Simulation summary

1. GdPu2H8 in Immm: DFT (r2SCAN) per-atom electron population of the occupied Gd(5d) states 1.8, centre of gravity of the occupied Gd 5d states with respect to the Fermi energy -4.67 eV, per-atom electron population of the occupied Gd(4f) states 7.1, centre of gravity of the occupied Gd 4f states with respect to the Fermi energy -6.10 eV, per-atom electron population of the occupied Pu(6d) states 2.1, centre of gravity of the occupied Pu 6d states with respect to the Fermi energy -4.95 eV
2. Ca2Pd5Bi3 in Cmc21: DFT (r2SCAN) per-atom electron population of the occupied Pd(4d) states 9.5, centre of gravity of the occupied Pd 4d states with respect to the Fermi energy -2.75 eV, per-atom electron population of the occupied Bi(6s) states 1.8, centre of gravity of the occupied Bi 6s states with respect to the Fermi energy -11.23 eV, per-atom electron population of the occupied Bi(6p) states 3.6, centre of gravity of the occupied Bi 6p states with respect to the Fermi energy -3.07 eV
3. monoclinic La$_6$GeAs$_3$Cl$_2$ in C2/m: r2SCAN+rVV10 per-atom electron population of the occupied Cl(3p) states 5.3, centre of gravity of the occupied Cl 3p states with respect to the Fermi energy -6.83 eV
4. tetragonal V$_3$RuIr$_2$ in P4/mmm: DFT (r2SCAN) per-atom electron population of the occupied V(3d) states 3.8, centre of gravity of the occupied V 3d states with respect to the Fermi energy -2.30 eV, per-atom electron population of the occupied Ru(4d) states 7.3, centre of gravity of the occupied Ru 4d states with respect to the Fermi energy -3.03 eV, per-atom electron population of the occupied Ir(5d) states 7.9, centre of gravity of the occupied Ir 5d states with respect to the Fermi energy -3.63 eV
5. tetragonal Ca$_5$Sn$_3$O in I4/mcm: DFT (r2SCAN) per-atom electron population of the occupied Sn(5s) states 1.7, centre of gravity of the occupied Sn 5s states with respect to the Fermi energy -6.66 eV, per-atom electron population of the occupied Sn(5p) states 3.9, centre of gravity of the occupied Sn 5p states with respect to the Fermi energy -1.19 eV, per-atom electron population of the occupied O(2p) states 5.4, centre of gravity of the occupied O 2p states with respect to the Fermi energy -3.65 eV
6. monoclinic Sc$_4$NiRh in C2/c: DFT (r2SCAN) per-atom electron population of the occupied Sc(3d) states 1.8, centre of gravity of the occupied Sc 3d states with respect to the Fermi energy -1.75 eV, per-atom electron population of the occupied Ni(3d) states 8.8, centre of gravity of the occupied Ni 3d states with respect to the Fermi energy -2.40 eV, per-atom electron population of the occupied Rh(4d) states 8.5, centre of gravity of the occupied Rh 4d states with respect to the Fermi energy -2.95 eV
7. Na4Mn2(P2O7)F6 in P2/c: r2SCAN+U per-atom electron population of the occupied Mn(3d) states 4.8, normalized first moment of the occupied Mn 3d projected density of states about the VBM -3.81 eV, per-atom electron population of the occupied P(3p) states 1.1, normalized first moment of the occupied P 3p projected density of states about the VBM -5.94 eV, per-atom electron population of the occupied O(2p) states 5.1, normalized first moment of the occupied O 2p projected density of states about the VBM -3.61 eV
8. hexagonal AcAgHg in P-6m2: DFT (r2SCAN) per-atom electron population of the occupied Hg(5d) states 9.9, centre of gravity of the occupied Hg 5d states with respect to the Fermi energy -7.79 eV
9. orthorhombic Zr$_4$TiGa$_3$ in Pmm2: DFT (r2SCAN) per-atom electron population of the occupied Ga(4p) states 2.4, centre of gravity of the occupied Ga 4p states with respect to the Fermi energy -2.19 eV
10. cubic MoFe$_5$ in F-43m: DFT (r2SCAN) per-atom electron population of the occupied Mo(4d) states 5.4, centre of gravity of the occupied Mo 4d states with respect to the Fermi energy -3.00 eV, per-atom electron population of the occupied Fe(3d) states 6.7, centre of gravity of the occupied Fe 3d states with respect to the Fermi energy -2.88 eV
11. orthorhombic Ba$_2$Mg$_5$Ag$_3$ in Ibam: DFT (r2SCAN) per-atom electron population of the occupied Ba(5p) states 6.0, centre of gravity of the occupied Ba 5p states with respect to the Fermi energy -14.13 eV, per-atom electron population of the occupied Ag(4d) states 9.9, centre of gravity of the occupied Ag 4d states with respect to the Fermi energy -5.14 eV
12. cubic NbMo in Pm-3m: DFT (r2SCAN) per-atom electron population of the occupied Nb(4d) states 4.1, centre of gravity of the occupied Nb 4d states with respect to the Fermi energy -2.09 eV, per-atom electron population of the occupied Mo(4d) states 5.2, centre of gravity of the occupied Mo 4d states with respect to the Fermi energy -2.00 eV
13. rhombohedral Na$_2$TlAsCl$_6$ in R3: r2SCAN+rVV10 per-atom electron population of the occupied Cl(3p) states 5.5, normalized first moment of the occupied Cl 3p projected density of states about the VBM -2.29 eV
14. monoclinic Sc$_6$SbAs$_3$S$_2$ in C2/m: DFT (r2SCAN) per-atom electron population of the occupied Sc(3d) states 1.8, centre of gravity of the occupied Sc 3d states with respect to the Fermi energy -3.18 eV, per-atom electron population of the occupied Sb(5s) states 1.5, centre of gravity of the occupied Sb 5s states with respect to the Fermi energy -9.96 eV, per-atom electron population of the occupied Sb(5p) states 4.0, centre of gravity of the occupied Sb 5p states with respect to the Fermi energy -2.95 eV
15. Ca2MgIr2 in Immm: DFT (r2SCAN) per-atom electron population of the occupied Ir(5d) states 8.6, centre of gravity of the occupied Ir 5d states with respect to the Fermi energy -2.25 eV
16. triclinic CuAg$_3$Au$_2$ in P-1: DFT (r2SCAN) per-atom electron population of the occupied Cu(3d) states 9.8, centre of gravity of the occupied Cu 3d states with respect to the Fermi energy -2.36 eV, per-atom electron population of the occupied Ag(4d) states 9.9, centre of gravity of the occupied Ag 4d states with respect to the Fermi energy -4.79 eV, per-atom electron population of the occupied Au(5d) states 9.8, centre of gravity of the occupied Au 5d states with respect to the Fermi energy -4.46 eV
17. CaAc4S7 in Cm: r2SCAN+rVV10 per-atom electron population of the occupied Ac(6d) states 1.7, per-atom electron population of the occupied Ac(5f) states 0.5, normalized first moment of the occupied Ac 5f projected density of states about the VBM -2.33 eV, per-atom electron population of the occupied S(3p) states 4.7, normalized first moment of the occupied S 3p projected density of states about the VBM -1.51 eV
18. MgHf3N4 in Pm-3m: DFT (r2SCAN) per-atom electron population of the occupied Hf(5d) states 2.3, centre of gravity of the occupied Hf 5d states with respect to the Fermi energy -4.96 eV, per-atom electron population of the occupied N(2p) states 4.3, centre of gravity of the occupied N 2p states with respect to the Fermi energy -5.29 eV
19. hexagonal MgNi$_2$Sn in P6$_3$/mmc: DFT (r2SCAN) per-atom electron population of the occupied Ni(3d) states 9.0, centre of gravity of the occupied Ni 3d states with respect to the Fermi energy -1.69 eV, per-atom electron population of the occupied Sn(5s) states 1.5, centre of gravity of the occupied Sn 5s states with respect to the Fermi energy -8.19 eV, per-atom electron population of the occupied Sn(5p) states 3.5, centre of gravity of the occupied Sn 5p states with respect to the Fermi energy -3.61 eV
20. tetragonal CaCu$_2$GeSi in I4mm: DFT (r2SCAN) per-atom electron population of the occupied Cu(3d) states 9.7, centre of gravity of the occupied Cu 3d states with respect to the Fermi energy -3.48 eV, per-atom electron population of the occupied Ge(4s) states 1.5, centre of gravity of the occupied Ge 4s states with respect to the Fermi energy -8.90 eV, per-atom electron population of the occupied Ge(4p) states 3.6, centre of gravity of the occupied Ge 4p states with respect to the Fermi energy -3.04 eV
21. NdCo9Si4 in #140: DFT (r2SCAN) per-atom electron population of the occupied Nd(5d) states 2.4, centre of gravity of the occupied Nd 5d states with respect to the Fermi energy -3.01 eV, per-atom electron population of the occupied Co(3d) states 7.9, centre of gravity of the occupied Co 3d states with respect to the Fermi energy -2.39 eV, per-atom electron population of the occupied Si(3p) states 3.1, centre of gravity of the occupied Si 3p states with respect to the Fermi energy -4.35 eV
22. orthorhombic Zn$_3$In$_5$ in Cmmm: DFT (r2SCAN) per-atom electron population of the occupied Zn(3d) states 10, centre of gravity of the occupied Zn 3d states with respect to the Fermi energy -7.60 eV, per-atom electron population of the occupied In(5s) states 1.3, centre of gravity of the occupied In 5s states with respect to the Fermi energy -5.01 eV, per-atom electron population of the occupied In(5p) states 2.2, centre of gravity of the occupied In 5p states with respect to the Fermi energy -3.72 eV
23. lanarkite-type Pb$_2$MoO$_5$: DFT (r2SCAN) per-atom electron population of the occupied Pb(6s) states 1.8, normalized first moment of the occupied Pb 6s projected density of states about the VBM -5.35 eV, per-atom electron population of the occupied Pb(6p) states 0.9, normalized first moment of the occupied Pb 6p projected density of states about the VBM -2.73 eV, per-atom electron population of the occupied Mo(4d) states 3.5, normalized first moment of the occupied Mo 4d projected density of states about the VBM -4.39 eV
24. SrMg2Zn2Ge2 in R-3m: DFT (r2SCAN) per-atom electron population of the occupied Zn(3d) states 10, centre of gravity of the occupied Zn 3d states with respect to the Fermi energy -8.09 eV, per-atom electron population of the occupied Ge(4s) states 1.7, centre of gravity of the occupied Ge 4s states with respect to the Fermi energy -8.85 eV, per-atom electron population of the occupied Ge(4p) states 4.2, centre of gravity of the occupied Ge 4p states with respect to the Fermi energy -2.93 eV
25. triclinic C$_{16}$H$_{20}$MnN$_8$O$_6$ in P-1: r2SCAN+rVV10 per-atom electron population of the occupied Mn(3d) states 5.2, normalized first moment of the occupied Mn 3d projected density of states about the VBM -1.94 eV, per-atom electron population of the occupied C(2p) states 2.5, normalized first moment of the occupied C 2p projected density of states about the VBM -6.80 eV, per-atom electron population of the occupied O(2p) states 4.8, normalized first moment of the occupied O 2p projected density of states about the VBM -5.16 eV
26. monoclinic C$_7$H$_{13}$Cl$_2$N$_3$O$_2$ in P2$_1$: r2SCAN+rVV10 per-atom electron population of the occupied C(2p) states 2.6, normalized first moment of the occupied C 2p projected density of states about the VBM -5.19 eV, per-atom electron population of the occupied H(1s) states 0.6, normalized first moment of the occupied H 1s projected density of states about the VBM -5.99 eV, per-atom electron population of the occupied O(2p) states 4.4, normalized first moment of the occupied O 2p projected density of states about the VBM -3.66 eV
27. monoclinic K$_2$Co$_3$(P$_2$O$_7$)$_2$·2H$_2$O in P2$_1$/c: r2SCAN+U per-atom electron population of the occupied P(3p) states 1.1, normalized first moment of the occupied P 3p projected density of states about the VBM -5.93 eV, per-atom electron population of the occupied O(2p) states 5.1, normalized first moment of the occupied O 2p projected density of states about the VBM -3.77 eV
28. tetragonal La$_5$Ga$_3$ in I4/mcm: DFT (r2SCAN) per-atom electron population of the occupied Ga(4p) states 2.2, centre of gravity of the occupied Ga 4p states with respect to the Fermi energy -1.30 eV
29. rhombohedral SrRh$_2$PdGa$_4$ in R-3m: DFT (r2SCAN) per-atom electron population of the occupied Rh(4d) states 8.4, centre of gravity of the occupied Rh 4d states with respect to the Fermi energy -2.60 eV, per-atom electron population of the occupied Pd(4d) states 9.2, centre of gravity of the occupied Pd 4d states with respect to the Fermi energy -3.99 eV, per-atom electron population of the occupied Ga(4s) states 1.2, centre of gravity of the occupied Ga 4s states with respect to the Fermi energy -6.72 eV
30. tetragonal Gd$_2$IrAl$_4$Ge$_2$ in I4/mmm: DFT (r2SCAN) per-atom electron population of the occupied Al(3p) states 2.0, centre of gravity of the occupied Al 3p states with respect to the Fermi energy -4.24 eV, per-atom electron population of the occupied Ge(4s) states 1.3, centre of gravity of the occupied Ge 4s states with respect to the Fermi energy -8.76 eV, per-atom electron population of the occupied Ge(4p) states 3.0, centre of gravity of the occupied Ge 4p states with respect to the Fermi energy -2.89 eV
31. trigonal CuAsSe in P-3m1: DFT (r2SCAN) per-atom electron population of the occupied Se(4p) states 4.5, centre of gravity of the occupied Se 4p states with respect to the Fermi energy -4.02 eV
32. BaInSn4 in Immm: DFT (r2SCAN) per-atom electron population of the occupied Ba(5p) states 6.0, centre of gravity of the occupied Ba 5p states with respect to the Fermi energy -13.88 eV, per-atom electron population of the occupied In(5s) states 1.5, centre of gravity of the occupied In 5s states with respect to the Fermi energy -4.56 eV, per-atom electron population of the occupied In(5p) states 1.7, centre of gravity of the occupied In 5p states with respect to the Fermi energy -3.72 eV